Computed values

compound; symmetry; theory; result; experiment
tetragonal La₃Rh₄Ge₄; I4/mmm; r2SCAN; "density 8.20 g/cm^3; cohesive energy (E_coh) 5.39 eV atom⁻¹; total density of states (TDOS) at EF 0.519 per eV per atom"; La3Rh4Ge4 (U3Ni4Si4 type, Immm): density = 8.32 g/cm³
delafossite AgAlO₂; R3̄m; r2SCAN; "density 6.29 g/cm^3; E_compound − E_competing phases -59 meV atom⁻¹; cohesive energy (E_coh) 5.22 eV atom⁻¹"; -